BePtSi in Pnma; DFT-r2SCAN; volume per atom 13.2 Å^3/atom
Ga2TiF8 in C2/m; r2SCAN+U; volume per atom 13.3 Å^3/atom
GaTiPt₂ in Pmmn; DFT-r2SCAN; volume per atom 15.0 Å^3/atom
Sc₈PTe₃S₃ in R3̄m; DFT-r2SCAN; volume per atom 22.1 Å^3/atom